Computed values

crystal  system  functional  remark  vertical transition level relative to the a-HfO<sub>2</sub> valence band maximum, q = +1 → 0 [eV]  reorganisation energy released in charge state 0 after vertical charge transition from +1 [eV]  configuration-coordinate difference ΔQ between the +1 and 0 charge states [amu^½ Å]
O_i near the a-HfO<sub>2</sub>/a-SiO<sub>2</sub> interface  1.0 Å inside amorphous HfO<sub>2</sub> from interface 2, 2×Hf + 1×O bonding in charge state +2, 2×Hf + 1×Si in charge state -2  HSE06  one site in one model; a metastable level; the glass itself may hold the carrier; the defect moves or rebonds away from this site; this method missed its lab check; includes rebonding  3.09  2.57  21.7